Computed values

amorphous In-Ga oxide (In:Ga = 1:2), O atom (bonded to 1 In and 2 Ga; 2.85 Å from the defect) at interstitial H (charge -1; as H on metal; nearest metals Ga at 1.5 Å, Ga at 2.8 Å, Ga at 3.0 Å, Ga at 3.3 Å and In at 3.4 Å) by LAK on r²SCAN geometries (remark: such values missed their lab check; a learned potential made the glass; usually not the lowest form at this charge) => ¹⁷O QCC (C_Q) 4.58 MHz